Computed values

a bilayer with WSe2 on top of ZrSe3 was studied in r2SCAN+rVV10, where its binding energy between the layers equals 17.17 meV/Å², its interlayer distance equals 3.534 Å and its interface dipole equals 0.003 eV.
Within r2SCAN+rVV10, a bilayer with MgAl2Se4 on top of MoTe2 is found to have a binding energy between the layers of 13.98 meV/Å², an interlayer distance of 3.802 Å and an interface dipole of -0.064 eV.
GaS on SnSe2 was studied in r2SCAN+rVV10, where its binding energy between the layers equals 12.46 meV/Å², its interlayer distance equals 3.512 Å and its interface dipole equals -0.037 eV.
a bilayer with PtSSe on top of Mo0.75W0.25Te2 was studied in r2SCAN+rVV10, where its binding energy between the layers equals 15.77 meV/Å², its interlayer distance equals 3.686 Å and its interface dipole equals 0.053 eV.
a bilayer with MoSi2N4 on top of Mo0.5W0.5Se2 was studied in r2SCAN+rVV10, where its binding energy between the layers equals 19.06 meV/Å², its interlayer distance equals 3.397 Å and its interface dipole equals -0.139 eV.
GeH on PtSTe was studied in r2SCAN+rVV10, where its binding energy between the layers equals 8.97 meV/Å², its interlayer distance equals 2.867 Å and its interface dipole equals -0.013 eV.
Within r2SCAN+rVV10, a bilayer with MgPSe3 on top of WSe2 is found to have a binding energy between the layers of 14.50 meV/Å², an interlayer distance of 3.575 Å and an interface dipole of -0.046 eV.
a bilayer with SnS on top of WTeS was studied in r2SCAN+rVV10, where its binding energy between the layers equals 19.53 meV/Å², its interlayer distance equals 3.273 Å and its interface dipole equals -0.15 eV.
a bilayer with Cu2WS4 on top of PbFI was studied in r2SCAN+rVV10, where its binding energy between the layers equals 10.35 meV/Å², its interlayer distance equals 3.533 Å and its interface dipole equals 0.061 eV.
Within r2SCAN+rVV10, a bilayer with MoSTe on top of WSe2 is found to have a binding energy between the layers of 17.87 meV/Å², an interlayer distance of 3.741 Å and an interface dipole of -0.072 eV.
Within r2SCAN+rVV10, a bilayer with In2Se3-oct on top of SbI3 is found to have a binding energy between the layers of 11.00 meV/Å², an interlayer distance of 3.591 Å and an interface dipole of 0.113 eV.
Within r2SCAN+rVV10, a bilayer with PtSeS on top of HfSSe is found to have a binding energy between the layers of 14.57 meV/Å², an interlayer distance of 3.349 Å and an interface dipole of 0.047 eV.
a bilayer with GeBi2Te4 on top of phosphorene was studied in r2SCAN+rVV10, where its binding energy between the layers equals 17.18 meV/Å², its interlayer distance equals 3.507 Å and its interface dipole equals -0.066 eV.
Within r2SCAN+rVV10, a bilayer with PtSe2 on top of SnSb2Te4 is found to have a binding energy between the layers of 15.37 meV/Å², an interlayer distance of 3.429 Å and an interface dipole of 0.192 eV.
a bilayer with ZrSSe on top of SiH was studied in r2SCAN+rVV10 (remark: unreliable, as it has next to no gap), where its binding energy between the layers equals 8.68 meV/Å², its interlayer distance equals 2.743 Å and its interface dipole equals 0.075 eV.
a bilayer with Mo0.25W0.75Se2 on top of MoSeS was studied in r2SCAN+rVV10, where its binding energy between the layers equals 17.49 meV/Å², its interlayer distance equals 3.464 Å and its interface dipole equals -0.067 eV.
Within r2SCAN+rVV10, a bilayer with HgI2 on top of Mo0.75W0.25S2 is found to have a binding energy between the layers of 11.49 meV/Å², an interlayer distance of 3.53 Å and an interface dipole of -0.021 eV.
a bilayer with MgAl2S4 on top of antimonene was studied in r2SCAN+rVV10, where its binding energy between the layers equals 10.80 meV/Å², its interlayer distance equals 3.772 Å and its interface dipole equals -0.132 eV.
Within r2SCAN+rVV10, a bilayer with antimonene on top of HfS2 (remark: unreliable, as it has next to no gap) is found to have a binding energy between the layers of 12.80 meV/Å², an interlayer distance of 3.55 Å and an interface dipole of -0.195 eV.
Within r2SCAN+rVV10, a bilayer with GaSe on top of BiI3 is found to have a binding energy between the layers of 9.98 meV/Å², an interlayer distance of 3.65 Å and an interface dipole of 0.01 eV.
Within r2SCAN+rVV10, a bilayer with MoSSe on top of PtSSe is found to have a binding energy between the layers of 16.07 meV/Å², an interlayer distance of 3.554 Å and an interface dipole of -0.048 eV.
a bilayer with HfSe3 on top of GaSe was studied in r2SCAN+rVV10, where its binding energy between the layers equals 14.34 meV/Å², its interlayer distance equals 3.556 Å and its interface dipole equals -0.029 eV.
a bilayer with PtSeS on top of WSSe was studied in r2SCAN+rVV10, where its binding energy between the layers equals 16.45 meV/Å², its interlayer distance equals 3.434 Å and its interface dipole equals 0.161 eV.
Within r2SCAN+rVV10, a bilayer with ZrSeS on top of PtSe2 is found to have a binding energy between the layers of 14.35 meV/Å², an interlayer distance of 3.342 Å and an interface dipole of 0.07 eV.